Compound; Space group; Functional; Computed band gap [eV]; experimental value
2H-SiC; P63mc; HSE06 hybrid DFT; 3.2; band gap = 3.2 eV (2H)
ordered In16SbTe7.5S15.5; Cm; HSEsol; 1.3; -